B2GP-PLYP-D3(BJ)//ωB97X-D3(BJ) gives the gas-phase dissociative electron attachment e⁻ + Al(MeCp)Me2 → AlMe2⁻ + MeCp (remark: not checked against measurements) a thermochemical threshold at 0 K of 2.53 eV.